Calculated properties

KLaCo4P4 [#123]
functional: PET-OMat, quasi-harmonic to first order (on a structure that the potential relaxed and DFT didn't)
mean linear thermal expansion at 300 K by a learned potential: 12.3 10⁻⁶/K
mean linear thermal expansion from 300 to 1000 K by a learned potential: 13.2 10⁻⁶/K
mean Grüneisen parameter at 300 K by a learned potential: 1.00
thermal expansion along a at 300 K by a learned potential: 12.2 10⁻⁶/K
thermal expansion along b at 300 K by a learned potential: 12.2 10⁻⁶/K
thermal expansion along c at 300 K by a learned potential: 12.4 10⁻⁶/K

NiPtAl3 [#164]
functional: a learned potential, quasi-harmonic to first order, on a structure that the potential relaxed and DFT didn't
mean linear thermal expansion at 300 K by a learned potential: 9.6 10⁻⁶/K
mean linear thermal expansion from 300 to 1000 K by a learned potential: 10.4 10⁻⁶/K
mean Grüneisen parameter at 300 K by a learned potential: 1.73
thermal pressure coefficient at 300 K by a learned potential: 4.33 MPa/K
thermal expansion along a at 300 K by a learned potential: 10.6 10⁻⁶/K
thermal expansion along b at 300 K by a learned potential: 10.6 10⁻⁶/K

MgSnF6 [#148]
functional: a learned potential, quasi-harmonic to first order, on a structure that the potential relaxed and DFT didn't
mean linear thermal expansion at 300 K by a learned potential: 32.3 10⁻⁶/K
mean Grüneisen parameter at 300 K by a learned potential: 0.60
thermal pressure coefficient at 300 K by a learned potential: 1.48 MPa/K
thermal expansion along a at 300 K by a learned potential: 51.2 10⁻⁶/K
thermal expansion along b at 300 K by a learned potential: 51.2 10⁻⁶/K
thermal expansion along c at 300 K by a learned potential: -5.4 10⁻⁶/K